Calculated properties

PET-OMAD-S (machine-learned potential) run on Ti-Pd-Au compound TiPdAu in I4mm, biaxially strained by -1.5% in the (110) plane finished: strain-induced change in total energy = 8.425 meV atom⁻¹, mean biaxial stress (tension positive) = -6.000 GPa
PET-OMat-S (machine-learned potential) run on K3Sc3Se2STe3 in Cm, +0.8% strain applied along the [100] axis finished: strain-induced change in total energy = 0.311 meV atom⁻¹, applied uniaxial stress (σ > 0 for tension) = 0.434 GPa
rigid-ion Morse (force field) run on TiGeSi2O8 in Immm, (001) in-plane biaxial strain of +1.6%, no out-of-plane cell relaxation finished: strain-induced change in total energy = 10.41 meV atom⁻¹, mean biaxial stress (tension positive) = 10.99 GPa
DFT-LDA run on hafnium sulfide HfS2 in R-3m, -1% strain applied along the [0001] axis finished: strain-induced change in total energy = 0.522 meV atom⁻¹, applied uniaxial stress (σ > 0 for tension) = -0.402 GPa
DFT (PBEsol) run on Mg2Zn2S3Te in R3m, biaxially strained by -0.75% in the (0001) plane finished: strain-induced change in total energy = 0.883 meV atom⁻¹, mean biaxial stress (tension positive) = -0.826 GPa
GFN1-xTB (tight binding) run on Sn3Ge8Pb in P3m1, (11-20) in-plane biaxial strain of -2.25%, no out-of-plane cell relaxation finished: strain-induced change in total energy = 12.63 meV atom⁻¹, mean biaxial stress (tension positive) = -3.236 GPa
Stillinger-Weber (force field) run on Zn3SSe2 in I-4m2, biaxially strained by +0.8% in the (001) plane finished: strain-induced change in total energy = 0.847 meV atom⁻¹, mean biaxial stress (tension positive) = 0.763 GPa
DFT (PBEsol) run on MgGeO3 ilmenite, +0.5% strain applied along the [0001] axis finished: strain-induced change in total energy = 0.143 meV atom⁻¹, applied uniaxial stress (σ > 0 for tension) = 1.310 GPa
SG4 run on zinc telluride ZnTe, +2.4% strain applied along the [110] axis finished: strain-induced change in total energy = 2.930 meV atom⁻¹, applied uniaxial stress (σ > 0 for tension) = 1.450 GPa
PET-OMAD-S+D3(BJ) (machine-learned potential) run on Ba2SSe in R-3m, -2.4% strain applied along the [0001] axis finished: strain-induced change in total energy = 2.230 meV atom⁻¹, applied uniaxial stress (σ > 0 for tension) = -0.885 GPa
PET-OMat-S+D3(BJ) (machine-learned potential) run on AlPS3Se in P1, -0.8% biaxial strain in the (001) plane finished: strain-induced change in total energy = 0.135 meV atom⁻¹, mean biaxial stress (tension positive) = -0.119 GPa
DFT (PBEsol) run on Ga2AlN2P in Imm2, +1% biaxial strain in the (100) plane finished: strain-induced change in total energy = 2.564 meV atom⁻¹, mean biaxial stress (tension positive) = 3.055 GPa